Compound & Space group & Functional & Average electron effective mass [m₀] \\
\hline
BaIn2Te4 & I422 & DFT-PBEsol & 0.21 \\